DFT results

[r²SCAN+rVV10] BeInAlSiAs4 in I-4, (001) surface: surface energy = 1.06 J/m²
[DFT-r2SCAN] Au1 Si3 Sr2 in Fmmm: shear modulus = 52 GPa, Young's modulus = 125 GPa
[DFT-r2SCAN] CsCl-type IrAl: shear modulus = 131 GPa, Young's modulus = 334 GPa
[DFT-HSE06] F4 Na2 Zn1 in Pbam: theoretical least direct gap = 7.10 eV
[r²SCAN+rVV10] O6 Y3 Zr1 in R3̄, (112̄0) surface: ionization energy = 3.14 eV
[r²SCAN+U] Lu1 O3 Ti1 in Pnma: magnetic moment = 0.20 μB per atom
[DFT-r2SCAN] S1 Sc7 Se6 in R3̄: volume = 20.1 Å³ per atom
[DFT-r2SCAN] Al2 O4 Pt5 in P3m1, (011̄2) surface: surface energy = 1.52 J/m²
[the Boltzmann equation for a metal (on r²SCAN's electron-phonon coupling, with PBEsol's spin-orbit correction)] Mg1 Sb1 Zr1 in I4/mmm: mean free path of electrons at 300 K in r2SCAN, with any correction for spin-orbit coupling = 9.2 nm, phonon-limited resistivity at 300 K in r2SCAN, with any correction for spin-orbit coupling = 18.73 μΩ cm, resistivity at 300 K of a square wire 8 nm wide in r2SCAN, with any correction for spin-orbit coupling = 27.6 μΩ cm, Drude lifetime of the electrons at 300 K in r2SCAN, with any correction for spin-orbit coupling = 13.9 fs, ratio of the highest to the lowest resistivity by direction = 20.51, phonon-limited resistivity at 300 K along the best direction = 12.79 μΩ cm
[DFT-r2SCAN] Ag2 Au1 K2 in Immm: shear modulus = 13 GPa, Young's modulus = 33 GPa
[DFT-r2SCAN] B12 Ta5 Ti1 in P6/mmm: magnetic moment = 0.00 μB per atom
[DFT-r2SCAN] Ag1 Al1 Ga1 in P3m1, spin-orbit: if heavy: logarithmic mean energy of the phonons that couple in r2SCAN, with any correction for spin-orbit coupling = 13.3 meV, London penetration depth without defects in r2SCAN, with any correction for spin-orbit coupling = 31 nm, coherence length without defects in r2SCAN, with any correction for spin-orbit coupling = 1165 nm, spread of the superconducting gap over the Fermi surface in r2SCAN, with any correction for spin-orbit coupling = 66 %, product of λ and the phonons' mean square energy in r2SCAN, with any correction for spin-orbit coupling = 156 meV²
[r²SCAN+U] Cs5NiO2(O2)2 in P-1 (remark: the magnetic order is undecided): largest atomic moment = 0.72 μB, magnetisation = 0.04 T, size of the spin polarisation at Fermi level = 99 %, lead of parallel spins over the best other order = 0.0 meV per magnetic atom
[DFT-HSE06] Ag1 K3 O1 in Pm3̄m: theoretical band gap = 1.42 eV
[DFT-r2SCAN] Gd1 S3 Sc1 in Pnma (remark: the magnetic order is undecided): magnetic moment = 0.00 μB per atom
[DFT-HSE06] O8 Ti3 Zr1 in Pc: magnetic moment = 0.00 μB per atom